Within GGA-PBEsol, the (111) Sr4Ga10Sn13 surface (I-43m, cubic) is found to have a surface formation energy of 0.6 J m-2.
Within r²SCAN, the (131) BT2 surface (Cmcm, orthorhombic) is found to have a surface formation energy of 0.5 J m-2.
The (10-11) surface of VCr2MnAl (R3m) was studied in r²SCAN (remark: may be polar), where its surface formation energy equals 2.4 J m-2.
the (103) Rb2K4O surface (I4/mmm, tetragonal) was studied in r²SCAN, where its surface formation energy equals 0.1 J m-2.
The (111) surface of Y4ZrRuRhN (C2) was studied in r²SCAN, where its surface formation energy equals 1.4 J m-2.
the (21-30) Re6IrB3 surface (P63mc, hexagonal) was studied in r²SCAN, where its surface formation energy equals 3.2 J m-2.
Within r²SCAN, the (110) CdGaAlSiAs4 surface (P-421m, tetragonal) is found to have a surface formation energy of 0.7 J m-2.
The (331) surface of Ba2NiWO6 (Fm-3m) was studied in r2SCAN+U (remark: may be polar), where its surface formation energy equals 1.2 J m-2.
the (104) SrZn2Sb2 surface (I4/mmm, tetragonal) was studied in r2SCAN+rVV10, where its surface formation energy equals 0.5 J m-2.
the (100) Hg2GeSe4 surface (P-42m, tetragonal) was studied in r2SCAN+rVV10, where its surface formation energy equals 0.3 J m-2.
Within r²SCAN, the (11-20) surface of Cd3TeO6 (R-3) is found to have a surface formation energy of 0.9 J m-2.
The (130) surface of Al2Zr2GeO6(BO3)2 (C2) was studied in r²SCAN, where its surface formation energy equals 1.3 J m-2.
The (100) surface of Li3Mn3Sn2 (Pn-3m) was studied in r²SCAN, where its surface formation energy equals 1.0 J m-2.
Within r²SCAN, the (10-10) surface of Zr4CN3 (P-3m1) is found to have a surface formation energy of 2.0 J m-2.
the (21-30) Ge4Se3 surface (P-31m, trigonal) was studied in r²SCAN, where its surface formation energy equals 0.5 J m-2.
The (011) surface of Nb3W (Immm) was studied in r²SCAN, where its surface formation energy equals 2.7 J m-2.
the (210) Sr2TiTaO6 surface (Fm-3m, cubic) was studied in r²SCAN, where its surface formation energy equals 1.6 J m-2.
The (001) surface of PbNb2O6 (C2/c) was studied in r²SCAN, where its surface formation energy equals 0.7 J m-2.
the (01-2) Hg3V2O6 surface (P-1, triclinic) was studied in r²SCAN (remark: perhaps lowered by a distortion), where its surface formation energy equals 0.3 J m-2.
Within r²SCAN, the (101) Ag2BeSiTe4 surface (I-42m, tetragonal) is found to have a surface formation energy of 0.3 J m-2.
Within r2SCAN+rVV10, the (321) Tl2GaAlTe4 surface (I-42m, tetragonal) is found to have a surface formation energy of 0.4 J m-2.
Within r²SCAN, the (21-34) surface of Pb2SeS (R-3m) is found to have a surface formation energy of 0.3 J m-2.
the (112) InRhS3 surface (I41/amd, tetragonal) was studied in r²SCAN (remark: may be polar), where its surface formation energy equals 0.7 J m-2.
Within r2SCAN+rVV10, the (100) surface of Sb3AsO6 (P21) is found to have a surface formation energy of 0.2 J m-2.
Within r2SCAN+rVV10, the (20-1) thionyl difluoride surface (P21, monoclinic) is found to have a surface formation energy of 0.1 J m-2.
Within r2SCAN+rVV10, the (01-11) Sb2B3N3 surface (P321, trigonal) is found to have a surface formation energy of 1.3 J m-2.
The (130) surface of PrFeN2 (Cmcm) was studied in r²SCAN, where its surface formation energy equals 1.2 J m-2.
Within r²SCAN, the (0001) LiZnGe surface (P-6m2, hexagonal) (another cut) is found to have a surface formation energy of 0.6 J m-2.
The (11-20) surface of HgBi2 (P-3m1) was studied in r2SCAN+rVV10, where its surface formation energy equals 0.5 J m-2.
the (001) BiSb3O6 surface (P21, monoclinic) was studied in r2SCAN+rVV10, where its surface formation energy equals 0.5 J m-2.
the (3-1-21) KVCl6 surface (R-3, rhombohedral) was studied in r2SCAN+rVV10, where its surface formation energy equals 0.2 J m-2.
Within r²SCAN, the (010) Zn2GaGeI3 surface (Pmm2, orthorhombic) (another cut) (remark: may be polar) is found to have a surface formation energy of 0.5 J m-2.